compound	space group	system	functional	remark	log10 of the solubility in He atoms per host atom (100 °C)	log10 of the solubility in He atoms per host atom (400 °C)	log10 of the solubility in He atoms per host atom (800 °C)
WC	P-6m2	interstitial He, under 1 bar of He, if no compound forms	RPBE on rescaled r2SCAN geometries	not checked against measurements	-84.1	-49.6	-33.6
RuO2	P42/mnm	interstitial He, under 1 bar of He, if no compound forms	DFT-r2SCAN	not checked against measurements; run without spin, though r2SCAN would give the crystal moments	-36.4	-23.0	-16.8